DFT results

Within DFT (r2SCAN), the (100) facet of D022 niobium trialuminide (space group I4/mmm) (7.6 Å thick film) is found to have a WF of 4.4 eV.